compound  space group  system  functional  result
HfTiN2  P4/nmm  -  GGA-PBE  average DOS within approximately ±0.4 eV of the Fermi level 0.385 states/eV per atom
Rh2S3  -  (0001) film, about 8 Å thick, with Ir for the outermost Rh  rSCAN  electron affinity χ 5.22 eV
Sb4SSe3Te2  P1  -  PBE0@PBE  computed widest gap in the density of states around E_F 1.078 eV; computed ε(lowest unoccupied) − ε(highest occupied) 1.078 eV
(100)-oriented rutile MoO2 surface  P4_2/mnm, no. 136  film 11.5 angstroms in thickness  GGA-PBE  computed bandgap 0.00 eV